Computed values

At the r2SCAN with a full core hole level, an O atom (neighbours Ga at 1.86 Å (which has 5 O), Zn at 2.13 Å (5 O), In at 2.23 Å (6 O), In at 2.34 Å (6 O)) in non-crystalline InGaZnO4 (defect-free, melt-quenched sample 6, broadened by 1 eV, energy scale aligned to the experimental peak of ZnO) (remark: not checked against measurements; a learned potential made the glass) shows a peak cross-section of the O K-edge absorption (1st of 3 peaks) of 1.33 Mb, a peak cross-section of the O K-edge absorption (2nd of 3 peaks) of 0.54 Mb and a peak cross-section of the O K-edge absorption (3rd of 3 peaks) of 0.47 Mb.